Computed values

Task: estimate the DFT-PBEsol result for ordered Li2TlAlSe0.5S3.5 (P1).
Answer: mean electron effective mass 0.36 electron masses

Q: What does DFT-r2SCAN give for ordered Ga0.8Al0.2P (R3m)?
A: The mean electron effective mass is 0.35 electron masses.

Task: estimate the rVV10 result for a sheet of BiSeI (P21/m) (3 layers).
Answer: mean electron effective mass 0.18 electron masses

Q: What does SG4 give for Cs2OsO2Cl4 (I4/mmm) (remark: doubtful)?
A: The mean electron effective mass is 5.98 electron masses.

Task: estimate the HSE06+D3(BJ) result for a sheet of Na2ZrCl6 (R-3) (3 layers) (remark: doubtful).
Answer: mean electron effective mass 2.44 electron masses

Task: estimate the r2SCAN+rVV10 result for GeAsF5 (P1).
Answer: mean electron effective mass 1.35 electron masses

Task: estimate the HLE17 result for an atomically thin sheet of BiSeBr (P3m1) (1 ML).
Answer: mean electron effective mass 0.30 electron masses

Q: What does MS-PBEl give for CsK2I2Br (Cmmm)?
A: The mean electron effective mass is 0.40 electron masses.

Q: What does DFT-r2SCAN give for Al4P2BiAs (I-4)?
A: The mean electron effective mass is 0.26 electron masses.

Q: What does HLE17 give for AgGaOS (P2_1/c)?
A: The mean electron effective mass is 0.36 electron masses.

Task: estimate the DFT-PBEsol result for CsMgZn3P3 (Pmm2).
Answer: mean electron effective mass 0.24 electron masses

Task: estimate the DFT-PBEsol result for Au3TaSeS3 (R3m).
Answer: mean electron effective mass 0.20 electron masses